DFT results

The (110) surface of Ta5Mo4Co (space group P4/mmm) (6.8 Å film) was studied in r2SCAN, where its mean distance to the closest neighbouring atom equals 2.689 Å, its extent of the slab's atomic coordinates along the surface normal equals 4.557 Å and its shortest nearest-neighbor distance equals 2.516 Å.
Within r2SCAN, Zn2Mo3N(001) surface (space group No. 213) (slab thickness = 5.0 Å) is found to have a mean distance to the closest neighbouring atom of 2.180 Å, an extent of the slab's atomic coordinates along the surface normal of 4.100 Å and a shortest nearest-neighbor distance of 1.991 Å.
Within r2SCAN, the (11-20) surface of BaLa2Co (space group P-3m1) (6.1 Å film) is found to have a mean distance to the closest neighbouring atom of 2.849 Å, an extent of the slab's atomic coordinates along the surface normal of 4.446 Å and a shortest nearest-neighbor distance of 2.351 Å.
Within r2SCAN, Al5Co(10-10) surface (space group No. 164) (slab thickness = 7.3 Å) is found to have a mean distance to the closest neighbouring atom of 2.563 Å, an extent of the slab's atomic coordinates along the surface normal of 7.122 Å and a shortest nearest-neighbor distance of 2.393 Å.
A (001) film of WAl (about 12 Å thick ({100} on the underlying cubic axes), with Si for the outermost Al) was studied in PBEsol, where its mean distance to the closest neighbouring atom equals 2.628 Å, its thickness between the outermost atoms equals 9.760 Å and its first-neighbor distance from a substitutional site to the film's host atoms equals 2.566 Å.
Within PBEsol, Cr3B2(101) surface (space group No. 127) (slab thickness = 5.1 Å) (remark: doubtful) is found to have a mean distance to the closest neighbouring atom of 1.975 Å, an extent of the slab's atomic coordinates along the surface normal of 4.385 Å and a shortest nearest-neighbor distance of 1.731 Å.
Within r2SCAN, RhZrMg(010) surface (space group No. 62) (slab thickness = 9.4 Å) is found to have a mean distance to the closest neighbouring atom of 2.625 Å, an extent of the slab's atomic coordinates along the surface normal of 7.328 Å and a shortest nearest-neighbor distance of 2.568 Å.
PdLaMg(10-10) surface (space group No. 189) (slab thickness = 19.8 Å) was studied in r2SCAN, where its mean distance to the closest neighbouring atom equals 2.893 Å, its extent of the slab's atomic coordinates along the surface normal equals 18.70 Å and its shortest nearest-neighbor distance equals 2.708 Å.
Cu4Pt3(100) surface (space group No. 139) (slab thickness = 5.5 Å) was studied in r2SCAN, where its mean distance to the closest neighbouring atom equals 2.519 Å, its extent of the slab's atomic coordinates along the surface normal equals 4.597 Å and its shortest nearest-neighbor distance equals 2.436 Å.
The (100) surface of Au5Ag2Al (space group Pbam) (11.2 Å film) was studied in PBEsol, where its mean distance to the closest neighbouring atom equals 2.665 Å, its extent of the slab's atomic coordinates along the surface normal equals 10.23 Å and its shortest nearest-neighbor distance equals 2.572 Å.
AlPrGe(110) surface (space group No. 109) (slab thickness = 4.4 Å) was studied in PBEsol, where its mean distance to the closest neighbouring atom equals 2.641 Å, its extent of the slab's atomic coordinates along the surface normal equals 3.115 Å and its shortest nearest-neighbor distance equals 2.446 Å.
Within PBEsol, the (0001) surface of Ni2Se3 (space group R-3c) (13.0 Å film) is found to have a mean distance to the closest neighbouring atom of 2.369 Å, an extent of the slab's atomic coordinates along the surface normal of 10.13 Å and a shortest nearest-neighbor distance of 2.357 Å.
BiRhSr(010) surface (space group No. 11) (slab thickness = 6.8 Å) was studied in r2SCAN, where its mean distance to the closest neighbouring atom equals 2.762 Å, its extent of the slab's atomic coordinates along the surface normal equals 4.600 Å and its shortest nearest-neighbor distance equals 2.623 Å.
MnK2I5(100) surface (space group No. 107) (slab thickness = 8.3 Å) was studied in HSE06, where its mean distance to the closest neighbouring atom equals 2.963 Å, its extent of the slab's atomic coordinates along the surface normal equals 7.334 Å and its shortest nearest-neighbor distance equals 2.706 Å.
Within r2SCAN, LaCaSe2(001) surface (space group No. 141) (slab thickness = 8.9 Å) is found to have a mean distance to the closest neighbouring atom of 2.936 Å, an extent of the slab's atomic coordinates along the surface normal of 6.364 Å and a shortest nearest-neighbor distance of 2.820 Å.
Within PBEsol, Sb5Se5S2(100) surface (space group No. 12) (slab thickness = 6.6 Å) is found to have a mean distance to the closest neighbouring atom of 2.683 Å, an extent of the slab's atomic coordinates along the surface normal of 6.332 Å and a shortest nearest-neighbor distance of 2.587 Å.
The (001) surface of TaVSi (space group Pnma) (15.7 Å film) was studied in r2SCAN, where its mean distance to the closest neighbouring atom equals 2.486 Å, its extent of the slab's atomic coordinates along the surface normal equals 14.14 Å and its shortest nearest-neighbor distance equals 2.422 Å.
A (001) slab of Rh2CoTe4 (ca. 12 Å thick, in the ordered crystal's own setting, outermost Te sites occupied by Se) was studied in PBEsol, where its mean distance to the closest neighbouring atom equals 2.456 Å, its thickness between the outermost atoms equals 10.22 Å and its first-neighbor distance from a substitutional site to the film's host atoms equals 2.306 Å.
Within PBEsol, a (100) slab of InCaN (ca. 11 Å thick, in the ordered crystal's own setting, outermost In sites occupied by Tl) is found to have a mean distance to the closest neighbouring atom of 2.163 Å, a thickness between the outermost atoms of 9.753 Å and a first-neighbor distance from a substitutional site to the film's host atoms of 2.111 Å.
Within HSE06, the (100) surface of FrLiZnPo2 (space group I-4m2) (6.8 Å film) is found to have a mean distance to the closest neighbouring atom of 2.951 Å, an extent of the slab's atomic coordinates along the surface normal of 5.153 Å and a shortest nearest-neighbor distance of 2.652 Å.
Within r2SCAN, Sn3Ag8(100) surface (space group No. 12) (slab thickness = 13.6 Å) is found to have a mean distance to the closest neighbouring atom of 2.879 Å, an extent of the slab's atomic coordinates along the surface normal of 12.53 Å and a shortest nearest-neighbor distance of 2.779 Å.
Within HSE06, Al6AsSb5(100) surface (space group No. 5) (slab thickness = 6.4 Å) is found to have a mean distance to the closest neighbouring atom of 2.584 Å, an extent of the slab's atomic coordinates along the surface normal of 4.792 Å and a shortest nearest-neighbor distance of 2.478 Å.
Within r2SCAN, Cu2Au3(001) surface (space group No. 71) (slab thickness = 15.0 Å) is found to have a mean distance to the closest neighbouring atom of 2.664 Å, an extent of the slab's atomic coordinates along the surface normal of 13.53 Å and a shortest nearest-neighbor distance of 2.646 Å.
Within PBEsol, B19 PtMo(110) surface (slab thickness = 4.6 Å) is found to have a mean distance to the closest neighbouring atom of 2.522 Å, an extent of the slab's atomic coordinates along the surface normal of 3.261 Å and a shortest nearest-neighbor distance of 2.477 Å.